Simulation summary

- Hf3Ti (No. 221): PBEsol bulk modulus B0 110 GPa